rhombohedral Ge1 Ti1 W1 (R3m) by MACE-MPA-0 (machine-learned potential) (remark: doubtful: it relaxed to a cell whose proportions differ from the given one's by over 8%) → C$_{11}$ -119.2 GPa, C$_{12}$ 371.7 GPa, C$_{13}$ 107.0 GPa, C$_{33}$ 301.9 GPa, C$_{44}$ -155.7 GPa
hexagonal Cu2 Ta1 Ti1 (P$\bar{6}$m2) by EAM (force field) → C$_{11}$ 99.28 GPa, C$_{12}$ 173.6 GPa, C$_{13}$ 55.14 GPa, C$_{33}$ 205.8 GPa, C$_{44}$ 31.78 GPa
rhombohedral Mg1 Se2 Zn1 (R$\bar{3}$m) by SevenNet-l3i5 (machine-learned potential) → C$_{11}$ 99.85 GPa, C$_{12}$ 65.04 GPa, C$_{13}$ 43.34 GPa, C$_{33}$ 115.5 GPa, C$_{44}$ 9.39 GPa
rhombohedral Cd1 O3 Se1 (R$\bar{3}$c) by PBEsol (remark: doubtful: the cell is unstable against strain in DFT) → C$_{11}$ -128.9 GPa, C$_{12}$ 357.0 GPa, C$_{13}$ 56.95 GPa, C$_{33}$ 78.11 GPa, C$_{44}$ 18.06 GPa
rhombohedral C2 Hf1 Si1 (R3m), +2% uniaxial deformation along [0001] by PBEsol → C$_{11}$ 295.2 GPa, C$_{12}$ 93.26 GPa, C$_{13}$ 85.17 GPa, C$_{33}$ 357.9 GPa, C$_{44}$ -20.41 GPa